According to r²SCAN, LiTaO2 (P63/mmc) has a r2SCAN high-frequency relative permittivity of 7.37.

At the r²SCAN level, Cd2HgSSe2 (Cmc2_1) shows a r2SCAN high-frequency relative permittivity of 7.28.

According to r²SCAN, LaCd3(CN2)2F5 (Cm) has a r2SCAN high-frequency relative permittivity of 3.51.

According to r²SCAN, I2Pd2Se (I4_1/amd) has a r2SCAN high-frequency relative permittivity of 7.88.

At the r²SCAN level, CaZr(BO3)2 (R-3) shows a r2SCAN high-frequency relative permittivity of 3.29.

According to r²SCAN, Sr2BN2Cl (Pnma) has a r2SCAN high-frequency relative permittivity of 3.36.

According to r²SCAN, ZnAl2GeN4 (I-42m) has a r2SCAN high-frequency relative permittivity of 4.86.

At the r²SCAN level, C6H4P4N2F8 (P-1) shows a r2SCAN high-frequency relative permittivity of 2.49.

At the r²SCAN level, double perovskite Ba2InNbO6 shows a r2SCAN high-frequency relative permittivity of 4.53.

According to r²SCAN, kesterite BeCu2Se4Sn has a r2SCAN high-frequency relative permittivity of 11.06.

According to r²SCAN, In2P4SnZn (I-4) has a r2SCAN high-frequency relative permittivity of 10.05.

According to r²SCAN, LiPrS2 (R-3m) has a r2SCAN high-frequency relative permittivity of 5.53.

According to r²SCAN, Rb2SnTe5 (I4/mcm) has a r2SCAN high-frequency relative permittivity of 11.83.

According to r²SCAN, ordered Mg0.8Cd0.2O (C2/m) has a r2SCAN high-frequency relative permittivity of 3.43.

According to r²SCAN, Al2Se2Te (I4_1md) has a r2SCAN high-frequency relative permittivity of 5.32.

According to r²SCAN, Ga4O15Sr6Y2 (P2/c) has a r2SCAN high-frequency relative permittivity of 3.46.

According to r²SCAN, BiKMg (P4/nmm) has a r2SCAN high-frequency relative permittivity of 8.04.

According to r²SCAN, GaAl2N3 (Cm) has a r2SCAN high-frequency relative permittivity of 4.56.

According to r²SCAN, GaO3Sc (Pm-3m) has a r2SCAN high-frequency relative permittivity of 6.30.

According to r²SCAN, GeInSe (R-3m) has a r2SCAN high-frequency relative permittivity of 9.54.

According to r²SCAN, P2SrZn2 (P-3m1) has a r2SCAN high-frequency relative permittivity of 9.51.

According to r²SCAN, O7Sr3Zr2 (Ccce) has a r2SCAN high-frequency relative permittivity of 4.00.

According to r²SCAN, NaPF6 (Fm-3m) has a r2SCAN high-frequency relative permittivity of 1.65.

According to r²SCAN, ordered InAs0.25P0.75 (Amm2) has a r2SCAN high-frequency relative permittivity of 10.26.